crystal; system; theory; remark; isotropic ⁶⁷Zn hyperfine coupling [MHz]; principal ⁶⁷Zn hyperfine value (smallest in size) [MHz]; principal ⁶⁷Zn hyperfine value (middle in size) [MHz]; principal ⁶⁷Zn hyperfine value (largest in size) [MHz]
amorphous oxide of Ga and Zn in the atomic ratio 1:1; "Zn atom (neighbours O at 1.93, 1.99, 2.01, 2.15 and 2.17 Å; nearest metal Zn at 2.76 Å; 2.98 Å from the defect) at an O vacancy holding one H (charge 0; as H on metal; the missing O was bonded to 3 Ga; nearest metals Ga at 1.8 Å, Ga at 1.9 Å, Ga at 2.3 Å, Zn at 3.1 Å and Zn at 3.2 Å)"; LAK on r²SCAN geometries; "not checked against measurements; a learned potential made the glass; the isotropic part lacks core polarization; this form is never the stable one in HSE06"; 11.2; 10.2; 10.3; 13.3
amorphous In-Ga-Zn oxide (In:Ga:Zn = 1:4:1); "Zn atom (neighbours O at 1.92, 1.96 and 1.98 Å; H at 1.70 Å; nearest metal Ga at 2.88 Å; 1.7 Å from the defect) at an O vacancy holding one H (charge 0; as H on metal; the missing O was bonded to 1 In, 1 Ga and 1 Zn; nearest metals Ga at 1.7 Å, In at 1.8 Å, Zn at 2.1 Å, Ga at 3.5 Å and Zn at 3.6 Å)"; LAK on r²SCAN geometries; "not checked against measurements; a learned potential made the glass; it may ionize in a larger cell; the isotropic part lacks core polarization; this form is never the stable one in HSE06"; 96.0; 90.0; 90.0; 108
amorphous oxide of Ga and Zn in the atomic ratio 1:5; "Zn atom (neighbours O at 1.88, 1.93 and 1.98 Å; H at 1.59 Å; nearest metal Ga at 2.97 Å; 1.59 Å from the defect) at interstitial H (charge 0; as H on metal; nearest metals Zn at 1.6 Å, Zn at 1.7 Å, Zn at 2.6 Å, Zn at 2.7 Å and Ga at 3.3 Å)"; DFT-r2SCAN; "a learned potential made the glass; the structure isn't a minimum in HSE06; the isotropic part lacks core polarization; this form is never the stable one in HSE06"; 13.4; 2.5; 7.3; 30.3
amorphous oxide of Ga and Zn in the atomic ratio 2:1; "Zn atom (neighbours O at 1.91, 1.94, 1.97 and 2.02 Å; nearest metal Ga at 2.97 Å; 4.32 Å from the defect) at an O vacancy (charge +1; the missing O was bonded to 2 Ga and 1 Zn; nearest metals Ga at 1.8 Å, Zn at 2.4 Å, Ga at 3.0 Å, Ga at 3.1 Å and Ga at 3.2 Å)"; HSE06 on r²SCAN geometries; "not checked against measurements; a learned potential made the glass; the isotropic part lacks core polarization; this form is never the stable one in HSE06"; 7.8; 7.2; 7.3; 9.0